{"formula": "HCOOH adsorbed on Ir(100)", "xc": "RPBE//rev-vdW-DF2", "remark": "the same calculation in rev-vdW-DF2 missed its lab check", "adsorption energy (negative if bound) [eV]": -0.20, "formation energy (against H2O(g), CH4(g) and H2(g)) [eV]": 1.94}